DFT results

r2SCAN meta-GGA predicts that an In atom (bonded to 5 O; 3.04 Å from the defect) at an O vacancy holding two H (charge +2; as one H on metal and a hydroxyl; the missing O was bonded to 3 In and 1 Zn; nearest metals In at 2.1 Å, In at 2.1 Å, In at 2.6 Å, Zn at 2.7 Å and In at 3.6 Å) in amorphous In-Ga-Zn-O (In:Ga:Zn = 5:1:3) (remark: such values missed their lab check, which had only other elements; a learned potential made the glass; includes a lasting rearrangement of the glass) has a ¹¹⁵In quadrupolar coupling constant C_Q of -280 MHz and an asymmetry ηQ of the quadrupole coupling tensor of 0.55. RPBE on r2SCAN geometries gives Al-for-Zr substitution in amorphous Zr61Ni39 (unweighted average over sites) (remark: the same calculation in r2SCAN missed its lab check; a learned potential made the glass; only 1 site gave a value; sites were chosen for an easy hop of the host's atom) a vacancy-hop activation energy relative to Zr self-diffusion (migration barrier difference minus binding energy) of 0.49 eV. scalar-relativistic r2SCAN predicts that an isolated pair of neutral Si and Rh atoms (lowest electronic state found, the interaction energy over the bare nuclei's repulsion) (remark: not checked against measurements) has a φ(r = 0.5 Å) of 0.0649, a φ(r = 0.6 Å) of 0.0444, a φ(r = 0.7 Å) of 0.0314, a φ(r = 0.8 Å) of 0.0224, a φ(r = 0.9 Å) of 0.0157 and a φ(r = 1 Å) of 0.0106. ωB97M-V//PBE0-D3(BJ) gives the gas-phase reaction TaMe5 + H2S → TaMe4(SH) + CH4 (remark: not checked against measurements) an enthalpy of reaction at 298 K of -124.3 kJ mol⁻¹, a ΔGr at 298 K and 1 bar of -125 kJ mol⁻¹, a ΔGr at 500 K and 1 bar of -125 kJ mol⁻¹ and a ΔGr at 700 K and 1 bar of -125 kJ mol⁻¹. r2SCAN meta-GGA predicts that slip on (010) with slip vector [100] in MoSi2 in I4/mmm (glide plane in the 1.60 Å interlayer gap) (remark: not checked against measurements) has an unstable stacking energy, atoms relaxed only perpendicular to the fault plane of 2275 mJ/m², a fractional slip displacement at the energy maximum, relaxed only along the plane normal of 0.5 and an ideal shear strength (atoms relaxed only normal to the slip plane) of 23.72 GPa. r2SCAN meta-GGA gives a Cl substitutional on O (ClO) in Si2ON2 in Cmc21 (remark: this charge state isn't settled) a nearest-neighbour Cl–Si distance, charge state -2 of 2.44 Å and an off-center distance of the Cl dopant, charge state -2 of 1.90 Å. HSE06 on r2SCAN geometries gives an O atom (bonded to 2 In, 1 Ga and 1 Zn at 1.92 to 2.12 Å) in amorphous In-Ga-Zn oxide (In:Ga:Zn = 3:1:2) (defect-free, quenched sample 7) (remark: such values missed their lab check; a learned potential made the glass) a NQCC C_Q for ¹⁷O of -1.02 MHz. LAK ΔSCF on r2SCAN geometries gives an O atom (of a hydroxyl; neighbours Zn at 1.91 Å (which has 5 O), Ga at 2.02 Å (5 O); H at 0.967 Å; 0.97 Å from the defect) at interstitial H (charge -1; as a hydroxyl; nearest metals Zn at 2.3 Å, Ga at 2.4 Å, Zn at 2.9 Å, In at 2.9 Å and Ga at 3.0 Å) in amorphous In-Ga-Zn-O (In:Ga:Zn = 1:2:1) (remark: a learned potential made the glass; metals trap two of the electrons, and in HSE06 such forms are almost never as stable as charge +1; includes a lasting rearrangement of the glass; without the cell's charged background, about 0.2 eV higher per unit of positive charge) a ΔBE(O 1s) relative to the O mean in the defect-free film of 1.22 eV.